DFT results

| Compound | Symmetry | System | Functional | Remark | Result |
|---|---|---|---|---|---|
| Ni(111) + 4.8 Cl nm⁻² (terrace) | - | etch step *NiCl + *Cl → NiCl2(g) (the Ni is an adatom, and takes Cl from the terrace), 0.83 nm² surface cell | transition-state theory on rev-vdW-DF2//r2SCAN+rVV10 | not checked against measurements; another form of the site takes a further ligand with no barrier; the products lie above the transition state; the saddle may be that of another motion | log10 of the rate constant of crossing the barrier in s⁻¹ (25 °C) 10.4; log10 of the rate constant of crossing the barrier in s⁻¹ (250 °C) 11.4; log10 of the rate constant of crossing the barrier in s⁻¹ (600 °C) 11.8 |
| Si0.5Ge0.5(100)-2×1 with 1 ML of H (one on every dimer atom) | - | Si atom (in Cl5Si2; bonded to 2 Cl and Si, and to Si of the surface) of the adsorbed product of the step Si-H* + Si2Cl6 → Si-Si(SiCl3)Cl2* + HCl (SiCl3 = trichlorosilyl), θ = 0.82 nm⁻² | r2SCAN ΔSCF on r2SCAN+rVV10 geometries | not checked against measurements; one random arrangement of the alloy; the product may have lower forms | core-level Si 2p3/2 binding-energy shift (relative to Si bonded to 3 Cl and Si in gaseous Si2Cl6) -2.94 eV; initial-state part of the Si 2p3/2 shift (relative to Si bonded to 3 Cl and Si in gaseous Si2Cl6) -1.05 eV; final-state (screening) part of the Si 2p3/2 shift (relative to Si bonded to 3 Cl and Si in gaseous Si2Cl6) -1.89 eV |
| Hacac adsorbed on Al/Cu-terminated θ-CuAl2(101) | - | Hacac: acetylacetone (enol) | rev-vdW-DF2 | - | zero-point energy change on adsorption -0.02 eV; net Bader charge on the adsorbate -1.74 e; work function change on adsorption (one adsorbate per 1.41 nm²) -0.65 eV; highest harmonic wavenumber of the adsorbate 3507 cm-1 |
| gas-phase ligand exchange Ti(N(CH3)2)2Cl2 + AlH3 → TiH(N(CH3)2)2Cl + AlH2Cl | - | - | collision-limit rate theory on PW6B95-D3(BJ)//ωB97X-D3(BJ) | not checked against measurements; no saddle was found, and the real rate may be far lower; one step's saddle wasn't found in DFT; the pair may be trapped as a complex | log10 of an upper bound on the rate constant in cm³ molecule⁻¹ s⁻¹ (100 °C, high-pressure limit) -12.9; log10 of an upper bound on the rate constant in cm³ molecule⁻¹ s⁻¹ (200 °C, high-pressure limit) -11.9; log10 of an upper bound on the rate constant in cm³ molecule⁻¹ s⁻¹ (300 °C, high-pressure limit) -11.3; log10 of an upper bound on the rate constant in cm³ molecule⁻¹ s⁻¹ (400 °C, high-pressure limit) -10.8 |
| rutile SnO2 | P42/mnm | S_O, charge +1, spin 1/2, about C2v symmetry, nucleus: O with 3 Sn at 2.06 to 2.08 Å, 2.98 Å from the atom with the most spin, mean of 4 alike | r2SCAN on HSE06 geometries | this charge is never the stable one; in a test radical the isotropic part was over 25% off the all-electron value | isotropic ¹⁷O hyperfine coupling a -7.28 MHz; axial ¹⁷O hyperfine coupling b (A∥ = a + 2b) -6.48 MHz |
| (001)Si/HfO2 structure | - | Si atom (bonded to 1 P at 2.33 Å and 3 Si at 2.37 to 2.42 Å; bonded to the added P; 1.6 Å into the Si from the interface) at a Si dangling bond (backed by two Si and one O) with P in place of the Si (charge 0; 0.4 Å into the Si from the interface) in a stack | r2SCAN ΔSCF on HSE06 geometries | atoms' shifts narrowly missed their lab check; one small model of the interface; the frozen core made Si's shifts 12% too large in test molecules | core-level Si 2p binding-energy shift (relative to the mean line inside the Si without the defect) 0.27 eV |
| antipolar o-ZrO2 (Pbca) with 6.25% Ca cation substitution compensated by 3.12% vacancies on the O sublattice | - | in-plane cell vectors of the polar phase's (001) plane scaled by +2% biaxial strain, own orientation of lowest energy, one special quasi-random Zr30Ca2O62 cell | HSE06 on r2SCAN+rVV10 geometries | not checked against measurements; the polar phase is strongly distorted | energy relative to the polar Pca21 film -29.8 meV per formula unit |
| wurtzite GaN | P63mc | Cd on Ga's site next to a vacancy of N, charge +1, spin 1/2, about Cs symmetry, nucleus: Cd with 3 N at 2.17 to 2.18 Å, part of the defect and with the most spin | HSE06 hybrid DFT | this charge is never the stable one; the isotropic part lacks core polarization | isotropic ¹¹¹Cd hyperfine coupling a -401 MHz; axial ¹¹¹Cd hyperfine coupling b (A∥ = a + 2b) -55.7 MHz |
| layered hexagonal (held flat) AlN with Sr on 12.5% of the cation sites and Sn on 12.5% of the cation sites | - | stress-free, one quasi-random Al36Sr6Sn6N48 cell | r2SCAN+rVV10 | - | mean Bader charge of Al 2.50 e; mean Bader charge of Sn 2.10 e; mean Bader charge of Sr 1.41 e; mean Bader charge of N -2.31 e |
| short-circuited Pt(110)/ZrO2(001)/Pt(110) capacitor with a monoclinic (P21/c) film | - | film of 8 cation layers held to the polar phase's cell, 2-fold axis a along the polar phase's long axis, face-centred cubic Pt in-plane strained to the film, abrupt, single domain | LDA on r2SCAN+rVV10 geometries | not checked against measurements; the electrode is strained by up to 5.3%; an electrode reconstructed; an electrode reconstructed in the reference capacitor | energy relative to the same capacitor with a polar film -15 meV per formula unit; part of the energy relative to the polar capacitor that comes from the two interfaces and the field 0.22 J/m² |
| I-covered Ir(100) at a coverage of 13.6 I atoms/nm², starting from the clean surface | - | reaction I(g) → I(surface), 1.18 nm² surface cell | RPBE//r2SCAN+rVV10 | r2SCAN+rVV10 missed its lab check; a rebuilt layer, which a real surface needn't reach | mean reaction energy (from zero up to this coverage) -1.49 eV |
| RuAl(110) with 1.0 chlorine atoms per square nanometre on the terrace | - | etch step *Ru + *Cl → RuCl(g) (the Ru is an adatom, and takes Cl from the terrace), 1.00 nm² surface cell | r2SCAN+rVV10 | r2SCAN+rVV10's magnetism here may be an artefact; the open-shell product is less sure | zero-point correction to the reaction energy (to the separated products) -0.04 eV |
| Ta_1 on Mo(100) | - | - | DFT (PBEsol) | - | energy change on exchange with a surface atom -0.277 eV |
| amorphous Al3O3N | - | reaction Al-O + H2 → Al-H + H-O of one molecule with one Al-O bond, at one 1.79 Å bond picked as typical, with the attacked Al bonded to 2 O and 2 N, and the leaving O to 3 Al at angles of 119° and 139° to the bond, with the molecule beside it, before it reacts | r2SCAN+rVV10 | a learned potential made the glass | distance from the attacked Al to the leaving O 1.80 Å; distance from the attacked Al to the molecule's attacking H 3.34 Å; distance from the molecule's attacking H to the transferred H 0.75 Å; distance from the leaving O to the transferred H 1.77 Å |
| aqueous-phase oxidative attack of H2SO5 on the Ge–Ge bond of a Ge(GeH3)(OH)2-GeH3 cluster representing germanium | - | 3 extra waters included explicitly, relative to the preassociated etchant at 1 M, multistep oxidation path | ωB97M-V/C-PCM//B3LYP-D4 | this method missed its lab check; no saddle was found, so a constrained structure stands in for it | Gibbs energy of the first transition state relative to the separated reactants (Ge-O forms and H transfer, 25 °C) 55.1 kJ/mol |
| TaCl dissociation (TaCl* → Ta* + Cl*) on TaSi2(10-12), Si terminated, at an Si precoverage of 15.7 per nm² | - | surface cell area 1.53 nm² | optB88-vdW//rev-vdW-DF2 | this method puts whole depositions too far uphill; an adsorbed state may be short-lived; the surface itself rearranges; the layer rearranges into a lower form than its reference; the layer has a lower arrangement that the search missed; the layer is metastable | reaction energy (each species adsorbed separately) 0.74 eV |